Simulation summary

Task: estimate the r2SCAN with HSE06 band edges result for a Li dopant on a Zn site in orthorhombic Y2ZnS4 (Pnma) (remark: further charges may be stable).
Answer: E(−/0) - E_VBM 0.44 eV and E_CBM - E(−/0) 2.95 eV

Task: estimate the r2SCAN with HSE06 band edges result for an Al dopant on a Zn site in cubic ordered Mg0.25Zn0.75S (P-43m).
Answer: E(0/+) - E_VBM 3.52 eV and E_CBM - E(0/+) 0.05 eV

Q: What does r2SCAN+rVV10 give for the (10-11) surface of Te-I (terminated by Te over Te and Te)?
A: The surface energy is 0.5 J/m^2.

Q: What does r2SCAN+U give for the (010) surface of monoclinic BaMo2O2(P2O7)2 (P21/c) (terminated by half a layer of O over half a layer of O, MoP, O, O, O, O, P, O, O, Ba, O, O, P, O, O, O, O, MoP, 2 O, 2 O and MoP, from the bulk band edges)?
A: The E_vac − E_CBM is 4.9 eV.

Q: What does HSE06 give for the (210) surface of cubic ordered Mg0.75Hg0.25Se (P-43m) (terminated by half a layer of Mg over Se, Mg (out of MgHg) and Se, from the bulk band edges)?
A: The E_vac − E_CBM is 4.7 eV.

Q: What does HSE06 give for the (010) surface of SrLa2RhO6 (P21/c) (ending in O over O and LaO, from the bulk band edges)?
A: The E_vac − E_CBM is 3.5 eV.

Q: What does HSE06 give for the (103) surface of monoclinic Cu(IO3)2 (P21/m) (terminated by I over IO3 (out of Cu2I2O6), 2 O, I, O (out of 3 O), Cu2IO3 (out of Cu2I2O6), 2 O, O and I, from the bulk band edges)?
A: The E_vac − E_CBM is 2.4 eV.

Q: What does r2SCAN give for a random alloy of Ba0.969Ru0.031O (Fm-3m)?
A: The formation energy from the elements is -2.7 eV atom⁻¹.

Task: estimate the r2SCAN with HSE06 band edges result for an Al dopant on a Mg site in orthorhombic Mg2(SeO3)F2 (Pnma).
Answer: E(0/+) - E_VBM 4.60 eV, E_CBM - E(0/+) 2.21 eV, E(−/0) - E_VBM 4.87 eV, E_CBM - E(−/0) 1.94 eV, E(3−/−) - E_VBM 5.85 eV and E_CBM - E(3−/−) 0.96 eV

Task: estimate the r2SCAN result for a neutral S vacancy in Cu4TiS4 (I-42m) (S-rich).
Answer: E_form 3.8 eV

Q: What does HSE06 give for O migration by the vacancy mechanism in In2O3 (bixbyite, charge +2) (remark: not checked against measurements)?
A: The hopping barrier ΔEm for the shortest site-to-site jump (2.81 Å) is 0.85 eV.

Task: estimate the r2SCAN+rVV10 with HSE06 band edges result for antisite Ga on the Al sublattice in monoclinic GaAlTe3 (Cc) (in the growth that favours it most).
Answer: midgap formation energy -0.01 eV